At the r²SCAN level, Na3AuIn2 in Fd-3m shows a density of states within about 0.4 eV of the Fermi energy of 0.333 states/eV per atom. According to r²SCAN, Hf$_{2}$MnAu$_{9}$ in P4/mmm has a total magnetic moment per atom of 0.40 μB/atom. According to HSE, the (110) surface of MgLa2Y in P4mm (10.4 Å film) has a calculated energy band gap of 0.00 eV. At the mTASK level, a neutral native P interstitial (P$_\text{i}$) in In$_{2}$Ga$_{3}$P$_{5}$ in C2 (30 atoms per supercell) shows a total spin magnetic moment of the cell of 1 μB and a largest local spin magnetic moment μ$_{spin}$ of 0.238 μB. At the WC level, a neutral Zn-on-Rh antisite (Zn$_\text{Rh}$) in RhZn$_{7}$ in Fm-3m (Zn-rich case, periodic cell with 32 atoms) (remark: doubtful: it includes the strain energy of another functional's geometry) shows a formation energy of 0.07 eV. At the GGA-PBEsol level, a (10-10)-oriented Rb$_{2}$LiCrBr$_{6}$ surface in P-3m1 (12.6 Å thin film) shows a total magnetic moment per atom of 0.30 μB/atom. According to r²SCAN, substitutional vanadium on the Ge site in Ti$_{4}$Co$_{7}$Ge$_{6}$ in Im-3m (1/12 substitution) has an energy of substitution of 1.03 eV. According to GGA-PBEsol, the (100) surface of Pd5Se in C2/m (11.5 Å film) has a density of states within about 0.2 eV of the Fermi energy of 0.798 states/eV per atom. According to HISS, a neutral Al-on-Ga antisite (Al$_\text{Ga}$) in CrGaAl$_{2}$ in I4/mmm (32 atoms per supercell) has a density of states within about 0.4 eV of the Fermi energy of 0.212 states/eV per atom, a total spin magnetic moment of the cell of 0.040 μB and a largest local spin magnetic moment μ$_{spin}$ of 3.538 μB. At the r²SCAN level, a neutral Pb-on-S antisite (Pb$_\text{S}$) in MgPb$_{2}$S$_{2}$Se in P-3m1 (relative to the pure elements, supercell of 24 atoms) shows a formation energy of 4.02 eV. According to r²SCAN+rVV10, the (101) surface of Ga2Sn2Bi in I4/mmm (7.5 Å film) (remark: doubtful: it includes the strain energy of another functional's geometry) has an E$_{surf}$ of 0.47 J/m2. According to AM05, substitutional Sn on the B site (Sn$_\text{B}$) in copper(I) tetracyanoborate in P-43m (1/4 substitution) has a total spin magnetic moment of the cell of 1 μB and a largest local spin magnetic moment μ$_{spin}$ of 0.118 μB. According to optPBE-vdW, the (10-10) surface of MgCu3Zn2 in P63/mmc (7.2 Å film) has a WF of 4.57 eV. At the r²SCAN+D3(BJ) level, a (100)-oriented BaMgBiH surface in P4/nmm (9.4 Å thin film) shows an E$_{surf}$ of 0.75 J/m2. According to HSE, substitutional Ga on the Sn site (Ga$_\text{Sn}$) in K$_{2}$SnHfSe$_{4}$ in P2/m (1/4 substitution) (remark: doubtful: it includes the strain energy of another functional's geometry) has an energy of substitution of 0.41 eV. According to MS-B86bl, IrRh3 in I4/mmm (remark: doubtful: it includes the strain energy of another functional's geometry) has a heat of formation of -0.01 eV atom⁻¹. According to r²SCAN, Y$_{3}$Cu$_{2}$In$_{3}$ in P31m has a unit-cell edge length a of 7.464 Å and a c-axis length of 3.798 Å. At the GGA-PBEsol level, the neutral H interstitial (H$_\text{i}$) in Ca$_{2}$InGaN$_{2}$ in P4mm (24 atoms per supercell) (remark: doubtful) shows a density of states within about 0.4 eV of the Fermi energy of 0.099 states/eV per atom. According to GGA-PBEsol, a (001)-oriented NbIrB$_{3}$ surface in Cmcm (7.9 Å thin film) has a calculated energy band gap of 0.00 eV. According to HSE, Al5In3Sb4As4 in Cm has a heat of formation of -0.19 eV atom⁻¹. According to r²SCAN, niobium gallium carbide in R-3m has a mean atomic volume of 14.6 Å3/atom. According to PET-OMat-S (machine-learned potential), substitutional In on the Bi site (In$_\text{Bi}$) (11-fold site) in a sheet of CuBi (1/16 substitution) has an energy of substitution of 0.11 eV. According to r²SCAN, a neutral Pt vacancy in Ru2PtGa3 in P4/mmm (24-atom cell) has a mean outward relaxation of the nearest neighbours around the defect of -0.018 Å and a largest atomic shift in the host crystal of 0.037 Å. According to LDA, ZrNb$_{2}$CN$_{2}$ in P-3m1 has a density of states within about 0.2 eV of the Fermi energy of 0.406 states/eV per atom. At the HSE level, a (100)-oriented CaGa$_{3}$Al surface in I4mm (6.5 Å thin film) shows a density of states within about 0.2 eV of the Fermi energy of 0.386 states/eV per atom. According to HISS, a (11-20)-oriented Al$_{2}$B$_{3}$P$_{4}$As surface in R3m (6.9 Å thin film) has a calculated minimum direct band gap of 1.957 eV. At the BEEF-vdW level, the (100) surface of Nb8Ni in I4/mmm (19.1 Å film) shows a WF of 3.86 eV. According to HSE, a (010)-oriented Pd$_{2}$PtGe$_{2}$ surface in Cmc2$_{1}$ (6.8 Å thin film) has a density of states within about 0.2 eV of the Fermi energy of 0.298 states/eV per atom. According to GGA-PBEsol, a neutral vacant Bi site (Vac$_\text{Bi}$) in Sr$_{2}$BiF$_{2}$ in I4/mmm (25 atoms per supercell) has a density of states within about 0.4 eV of the Fermi energy of 0.210 states/eV per atom. At the r²SCAN level, the (001) surface of InSeO3F in #2 (6.5 Å film) shows an E$_{vac}$ − E$_{VBM}$ of 7.21 eV. According to HSE12s, Mg$_{2}$LaY$_{2}$ in Cmcm has a calculated energy band gap of 0.00 eV. According to PET-OMat-S (machine-learned potential), RuCoCu$_{4}$Au$_{3}$ in Imm2 has a heat of formation of 0.16 eV atom⁻¹.